Simulation summary

When the silver nickel palladium selenide Ag<sub>3</sub>NiPd<sub>6</sub>Se<sub>8</sub> (P1) is calculated with DFT-r2SCAN, the bulk modulus is 71 GPa.